Simulation summary

At the DFT (r2SCAN) level, the (11-20) surface plane of La$_2$ZnSnO$_6$ in R-3 (outermost layer 2 O, subsurface O) shows an outer atoms move out from slab middle (O) of -0.21 Å. At the r²SCAN+rVV10 level, the (0 0 1) surface plane of Hg$_3$Bi$_4$Sb$_2$ in P-1 (outermost layer Sb, subsurface Hg$_2$Bi$_3$) shows an outer atoms move out from slab middle (Sb) of -0.34 Å. According to DFT (r2SCAN), the (100) surface of SrMgB2O5 in P21/c (ending in O over O and SrB) has an outer atoms move out from slab middle (O) of 0.03 Å. According to DFT (r2SCAN), the (0 0 1) surface plane of ZrAu$_3$ in Pmmn (outermost layer 2 Au, subsurface ZrAu) has an outer atoms move out from slab middle (Au) of -0.05 Å. According to DFT (r2SCAN), the (1 0 0) surface plane of Hf$_4$TiC$_5$ in I4/m (outermost layer half a plane of TiC, subsurface HfC) has an outer atoms move out from slab middle (Ti) of -0.20 Å and an outer atoms move out from slab middle (C) of -0.06 Å. According to r²SCAN+rVV10, the (112) surface of LaCuTeSe in P21/c (ending in La2CuTeSe over Se) has an outer atoms move out from slab middle (Se) of 0.24 Å, an outer atoms move out from slab middle (Cu) of -1.38 Å and an outer atoms move out from slab middle (Te) of -0.06 Å. At the r²SCAN+rVV10 level, the (100) surface of YbPdBi in F-43m (ending in half a plane of Pd over YbBi) shows an outer atoms move out from slab middle (Pd) of -0.34 Å. At the r²SCAN+rVV10 level, the (100) surface of C3H8Cl5N2NaO2Os in P-1 (ending in Cl (out of H2ClO) over H2O (out of H2ClO) and Cl) shows an outer atoms move out from slab middle (Cl) of 0.02 Å. At the DFT (r2SCAN) level, the (110) surface of Li2MgBr4 in Cmmm (ending in half a plane of Li over 2 Br) shows an outer atoms move out from slab middle (Li) of -0.65 Å. According to DFT (r2SCAN), the (10-10) surface plane of Sc$_3$IrZn$_3$Ge$_2$ in P-62m (outermost layer Sc, subsurface Ge) has an outer atoms move out from slab middle (Sc) of -0.17 Å. At the DFT (r2SCAN) level, the (310) surface of Ta5Sb4 in I4/m (ending in Sb (out of TaSb) over Ta, Sb, Ta (out of TaSb) and Ta) shows an outer atoms move out from slab middle (Sb) of 0.31 Å. According to DFT (r2SCAN), the (1 1 1) surface plane of ReAl$_6$ in Cmcm (outermost layer Al, subsurface Al and 2 Al) has an outer atoms move out from slab middle (Al) of -0.15 Å. At the DFT (r2SCAN) level, the (11-22) surface of Sc5Ge3S in P63/mcm (ending in Ge over 2 Sc) shows an outer atoms move out from slab middle (Ge) of -0.31 Å. At the DFT (r2SCAN) level, the (0 0 1) surface plane of ScPdSi in Pnma (outermost layer Sc, subsurface Si) shows an outer atoms move out from slab middle (Sc) of -0.24 Å. According to DFT (r2SCAN), the (111) surface of Ce3Ga in Pm-3m (ending in Ce3Ga over Ce3Ga) has an outer atoms move out from slab middle (Ga) of -0.17 Å and an outer atoms move out from slab middle (Ce) of 0.01 Å. At the r²SCAN+rVV10 level, the (10-11) surface plane of PbSnTe$_2$ in R-3m (outermost layer half a plane of Pb, subsurface Te) shows an outer atoms move out from slab middle (Pb) of -0.34 Å. According to r²SCAN+rVV10, the (1 1 1) surface plane of rock-salt SnTe (outermost layer half a plane of Sn, subsurface Te) has an outer atoms move out from slab middle (Sn) of -0.34 Å. According to DFT (r2SCAN), the (1 0 1) surface plane of beta-BaCu$_2$S$_2$ (outermost layer half a plane of Ba, subsurface Cu) has an outer atoms move out from slab middle (Ba) of -0.31 Å. According to DFT (r2SCAN), the (1 1 0) surface plane of half-Heusler TiCoAs (outermost layer TiCoAs, subsurface TiCoAs) has an outer atoms move out from slab middle (Ti) of -0.07 Å, an outer atoms move out from slab middle (Co) of -0.12 Å and an outer atoms move out from slab middle (As) of 0.05 Å. According to r²SCAN+rVV10, the (0 1 0) surface plane of In$_4$Te$_3$Se in P2/c (outermost layer In$_2$TeSe, subsurface In$_2$Te$_2$) has an outer atoms move out from slab middle (Se) of -0.22 Å, an outer atoms move out from slab middle (Te) of 0.05 Å and an outer atoms move out from slab middle (In) of -0.03 Å. At the r²SCAN+rVV10 level, the (0 0 1) surface plane of Ba$_2$GeAs$_2$ in P2$_1$/c (outermost layer Ge, subsurface Ba) shows an outer atoms move out from slab middle (Ge) of -0.43 Å. At the DFT (r2SCAN) level, the (10-10) surface plane of Al(IO$_3$)$_3$ in P6$_3$ (outermost layer O, subsurface O, I and O) shows an outer atoms move out from slab middle (O) of 0.34 Å. According to DFT (r2SCAN), the (0001) surface of CaNi2Si in P63/mmc (ending in half a plane of Ca over Ni) has an outer atoms move out from slab middle (Ca) of -0.34 Å. At the DFT (r2SCAN) level, the (100) surface of LiRhGa2 in Fm-3m (ending in half a plane of Ga over LiRh) shows an outer atoms move out from slab middle (Ga) of -0.30 Å. At the DFT (r2SCAN) level, the (0 0 1) surface plane of BaPd$_2$O$_3$ in I4$_1$/amd (outermost layer half a plane of Pd, subsurface BaO$_3$) shows an outer atoms move out from slab middle (Pd) of -0.41 Å. According to r²SCAN+rVV10, the (01-1) surface of C24H24Cl6Cu2N4O8 in P-1 (ending in Cl over HCl, Cl, half a plane of C2H2, CH2 and H) has an outer atoms move out from slab middle (Cl) of 0.06 Å. At the DFT (r2SCAN) level, the (1 0 0) surface plane of BiZn$_2$VO$_6$ in P-1 (outermost layer O, subsurface O and O) shows an outer atoms move out from slab middle (O) of -0.54 Å. According to r²SCAN+U, the (3 3 1) surface plane of CoF$_2$ in Fm-3m (outermost layer half a plane of F, subsurface half a plane of Co, half a plane of F and F) has an outer atoms move out from slab middle (F) of 0.06 Å. According to r²SCAN+rVV10, the (1 0 0) surface plane of La$_6$P$_3$SeS$_2$ in C2/m (outermost layer La$_2$PS, subsurface La$_2$PSe) has an outer atoms move out from slab middle (La) of -0.12 Å, an outer atoms move out from slab middle (P) of 0.04 Å and an outer atoms move out from slab middle (S) of 0.03 Å. According to r²SCAN+U+rVV10, the (11-20) surface plane of CsMnI$_3$ in P6$_3$/mmc (outermost layer half a plane of I, subsurface CsMnI) has an outer atoms move out from slab middle (I) of -0.04 Å. According to DFT (r2SCAN), the (01-12) surface of SrHf4(AsO4)6 in R-3 (ending in As over O) has an outer atoms move out from slab middle (As) of -0.09 Å. According to DFT (r2SCAN), the (1 0 1) surface plane of Cu$_3$MnS$_4$ in I-42m (outermost layer half a plane of Cu, subsurface S, Cu, S and Mn) has an outer atoms move out from slab middle (Cu) of -1.30 Å.